Within TM, copper(I) tetracyanoborate (P4̄3m) (+1% biaxial strain in the (110) plane) is found to have a total energy per atom referenced to zero strain of 0.357 meV atom⁻¹ and a mean biaxial stress (tension positive) of 0.239 GPa.